DFT results

| compound | system | method | remark | result |
|---|---|---|---|---|
| Br solute atom at the Σ9 (114) symmetric tilt grain boundary about the [1-10] axis in body-centred cubic Mo | one solute atom per 0.84 nm² | r²SCAN | only its sign was checked against measurements | Rice-Wang embrittlement energy per solute atom, signed negative for embrittlers and positive for cohesion enhancers, solute not redistributed after cleavage -3.93 eV; change in work of separation per unit area (solute left in its as-cleaved position) -0.75 J/m2 |
| Ni at the (21-31) TB in hcp Ru | one solute atom per 0.93 nm² | RPBE | only its sign in r2SCAN was checked against measurements | Rice-Wang ΔW_sep per solute, most favorable free-surface site on either side of the fracture (< 0 embrittling) -0.35 eV |